compound; method; distance to the nearest Ir atom (at its lowest site) [Å]; height above the clean surface's outermost atom (at its lowest site) [Å]; Bader charge (at its lowest site) [e]; magnitude of its Hirshfeld spin moment (at its lowest site) [μB]
a single W adatom on Ir(110); PBEsol; 2.47; 1.22; 0.85; 0.00